Crystal, Case, Functional, Remark, Result
Te₇₂Ge₂₀Se₈ glass, -, r2SCAN+rVV10, a learned potential made the glass; this method failed its lab check; its conductivities tend to be low, Allen-Feldman thermal conductivity at 300 K 0.128 W/(m K); thermal diffusivity at 300 K 0.111 mm²/s
Zr₆₉W₁₉B₇P₅ glass, -, r2SCAN, a learned potential made the glass, harmonic heat capacity (500 K) 0.242 J/(g K); harmonic heat capacity (600 K) 0.244 J/(g K)
Se₆₀As₂₈In₁₂ glass, -, r2SCAN+rVV10, a learned potential made the glass, mean Born charge (As) 1.96 e; mean Born charge (In) 3.13 e; mean Born charge (Se) -1.54 e
B₀.₆₈H₀.₃₂ glass (mass density 1.469 g cm⁻³), -, r2SCAN+rVV10, a learned potential made the glass; this method failed its lab check; its conductivities tend to be low, Allen-Feldman thermal conductivity at 300 K 0.488 W/(m K); thermal diffusivity at 300 K 0.247 mm²/s
Fe₆₆B₂₆Ga₈ glass, -, r2SCAN, a learned potential made the glass; this method failed its lab check, vibrational thermal conductivity at 300 K 0.87 W/(m K)
"SnO₂-MgO glass (30 mol% MgO, balance SnO₂)", -, r2SCAN+rVV10, a learned potential made the glass; this method failed its lab check; its conductivities tend to be low, Allen-Feldman thermal conductivity (600 K) 0.987 W/(m K)
Se₃₇As₃₅Ge₂₃Ag₅ glass, -, r2SCAN+rVV10, a learned potential made the glass; this method failed its lab check; its conductivities tend to be low, Allen-Feldman thermal conductivity at 300 K 0.181 W/(m K); thermal diffusivity at 300 K 0.121 mm²/s
Se₆₂As₂₀In₁₈ glass, -, r2SCAN+rVV10, a learned potential made the glass; this method failed its lab check; its conductivities tend to be low, Allen-Feldman thermal conductivity (100 K) 0.155 W/(m K); Allen-Feldman thermal conductivity (150 K) 0.166 W/(m K); Allen-Feldman thermal conductivity (200 K) 0.170 W/(m K); Allen-Feldman thermal conductivity (250 K) 0.173 W/(m K); Allen-Feldman thermal conductivity (400 K) 0.175 W/(m K); Allen-Feldman thermal conductivity (500 K) 0.176 W/(m K)
As₀.₁Te₀.₉ glass, -, r2SCAN+rVV10, a learned potential made the glass; this method failed its lab check; its conductivities tend to be low, Allen-Feldman thermal conductivity (600 K) 0.141 W/(m K)
C₀.₃₈H₀.₃₁Si₀.₃₁ glass (mass density 2.325 g cm⁻³), -, r2SCAN+rVV10, a learned potential made the glass, electronic dielectric constant 5.65; static dielectric constant 8.41
Te₄₄Ge₃₅Se₂₁ glass, -, r2SCAN+rVV10, a learned potential made the glass; this method failed its lab check; its conductivities tend to be low, Allen-Feldman thermal conductivity (100 K) 0.130 W/(m K); Allen-Feldman thermal conductivity (150 K) 0.135 W/(m K); Allen-Feldman thermal conductivity (200 K) 0.137 W/(m K); Allen-Feldman thermal conductivity (250 K) 0.138 W/(m K); Allen-Feldman thermal conductivity (400 K) 0.140 W/(m K); Allen-Feldman thermal conductivity (500 K) 0.140 W/(m K)
amorphous Ge14S50Se36, -, r2SCAN+rVV10, a learned potential made the glass, density 3.17 g/cm³
Te₈₈Ge₁₂ glass, -, r2SCAN+rVV10, a learned potential made the glass, harmonic heat capacity (500 K) 0.204 J/(g K); harmonic heat capacity (600 K) 0.205 J/(g K)
Cu₂₅Nb₁₈.₈Ni₁₈.₈Ti₁₈.₈Zr₁₈.₈ glass, -, r2SCAN, a learned potential made the glass, density 7.41 g/cm³
"HfO₂-Al₂O₃-ZrO₂ glass (17 mol% Al₂O₃ and 14 mol% ZrO₂, balance HfO₂)", -, r2SCAN+rVV10, a learned potential made the glass; this method failed its lab check; its conductivities tend to be low, Allen-Feldman thermal conductivity (600 K) 1.04 W/(m K)
"Al₂O₃-Y₂O₃-SrO glass (23 mol% SrO and 22.1 mol% Y₂O₃, balance Al₂O₃)", -, r2SCAN+rVV10, a learned potential made the glass; this method failed its lab check; its conductivities tend to be low, Allen-Feldman thermal conductivity at 300 K 0.939 W/(m K); thermal diffusivity at 300 K 0.416 mm²/s
C₀.₇Si₀.₃ glass (mass density 2.770 g cm⁻³), -, r2SCAN+rVV10, a learned potential made the glass, harmonic heat capacity (100 K) 0.160 J/(g K); harmonic heat capacity (150 K) 0.326 J/(g K); harmonic heat capacity (200 K) 0.488 J/(g K); harmonic heat capacity (250 K) 0.634 J/(g K); harmonic heat capacity (300 K) 0.759 J/(g K); harmonic heat capacity (400 K) 0.953 J/(g K)
Te₅₁As₃₄Ge₁₅ glass, -, r2SCAN+D3, a learned potential made the glass, formation energy 0.087 eV/atom
Hf₀.₇Sc₀.₁₈Al₀.₁₂OxNy glass (N/(N+O) = 0.5), -, r2SCAN+rVV10, a learned potential made the glass, Cahill-Pohl minimum thermal conductivity at 300 K 0.97 W/(m K); Cahill-Pohl minimum thermal conductivity at high temperature 1.1 W/(m K); longitudinal speed of sound 5.23 km/s; transverse speed of sound 2.70 km/s
amorphous B58Si30Y12 oxide, -, r2SCAN with HSE06's shift, a learned potential made the glass, theoretical Tauc gap 7.017 eV; refractive index at 633 nm 1.561
W₅₈Al₂₁Zr₂₁ glass, -, r2SCAN, a learned potential made the glass; this method failed its lab check, total thermal conductivity at 300 K 4.76 W/(m K); electronic thermal conductivity at 300 K 4.30 W/(m K); vibrational thermal conductivity at 300 K 0.46 W/(m K)
B₀.₆N₀.₄ glass (mass density 2.518 g cm⁻³), -, r2SCAN+rVV10, a learned potential made the glass; this method failed its lab check; its conductivities tend to be low, Allen-Feldman thermal conductivity (600 K) 2.53 W/(m K)
Si₀.₇₈B₀.₁₃Al₀.₀₉OxNy glass (N/(N+O) = 0.1), -, r2SCAN+rVV10, a learned potential made the glass, mean Born charge (Al) 2.65 e; mean Born charge (B) 2.04 e; mean Born charge (N) -1.85 e; mean Born charge (O) -1.64 e; mean Born charge (Si) 3.18 e
In₀.₁₄₂₉Ga₀.₁₄₂₉Zn₀.₁₄₂₉O₀.₅₇₁₄ glass, "Sn at the In position, mean value for the sites sampled", HSE06, this method failed its lab check; a learned potential made the glass; only 3 of 6 sites gave a value, effective correlation energy U (charge 0) -1.02 eV
"ZrO₂-La₂O₃-Al₂O₃-SiO₂ glass (21.5 mol% La₂O₃, 17.4 mol% Al₂O₃ and 9.7 mol% SiO₂, balance ZrO₂)", -, r2SCAN+rVV10, a learned potential made the glass, mean Born charge (Al) 2.83 e; mean Born charge (La) 4.15 e; mean Born charge (O) -2.34 e; mean Born charge (Si) 3.32 e; mean Born charge (Zr) 4.83 e
Hf₀.₈Si₀.₂OxNy glass (N/(N+O) = 0.48), -, r2SCAN+rVV10, a learned potential made the glass, Cahill-Pohl minimum thermal conductivity at 300 K 0.94 W/(m K); Cahill-Pohl minimum thermal conductivity at high temperature 1.0 W/(m K); longitudinal speed of sound 4.96 km/s; transverse speed of sound 2.59 km/s
"SiO₂-Al₂O₃-P₂O₅ glass (22.6 mol% Al₂O₃ and 3.1 mol% P₂O₅, balance SiO₂)", -, r2SCAN, a learned potential made the glass, static dielectric constant 5.361
Ge₀.₃₃₃₃O₀.₆₆₆₇ glass, Zr at the Ge position, HSE06, this method failed its lab check; a learned potential made the glass, standard deviation over sites of the transition level above valence band (+1/0) 0.28 eV
Hf₀.₅₈Ge₀.₃Si₀.₁₂O₂ glass, -, r2SCAN+rVV10, a learned potential made the glass, mean Born charge (Ge) 3.63 e; mean Born charge (Hf) 4.78 e; mean Born charge (O) -2.14 e; mean Born charge (Si) 3.58 e
"In₂O₃-ZnO-HfO₂ glass (25.8 mol% In₂O₃ and 23.9 mol% HfO₂, balance ZnO)", -, r2SCAN+rVV10, a learned potential made the glass, harmonic heat capacity (500 K) 0.421 J/(g K); harmonic heat capacity (600 K) 0.433 J/(g K)
amorphous Ti69N31, -, r2SCAN, a learned potential made the glass, density 4.752 g/cm³; mean coordination 10.686; mean bond length 2.641 Å; formation energy -1.044 eV/atom
Y₀.₁₈₁₈Si₀.₁₈₁₈O₀.₆₃₆₄ glass, -, r2SCAN+rVV10, a learned potential made the glass; this method failed its lab check; its conductivities tend to be low, Allen-Feldman thermal conductivity (600 K) 0.870 W/(m K)